r2SCAN gives orthorhombic Zr₃Pd₃Zn₂Al [Amm2, #38] a shortest Pd–Al bond length of 2.52 Å, a shortest Pd–Zn bond length of 2.61 Å and a shortest Zr–Pd bond length of 2.80 Å.
r2SCAN predicts that cubic Fr₂TlRhF₆ [Fm3̄m, #225] has a shortest Rh–F bond length of 2.00 Å, a shortest Tl–F bond length of 2.66 Å and a shortest Fr–F bond length of 3.31 Å.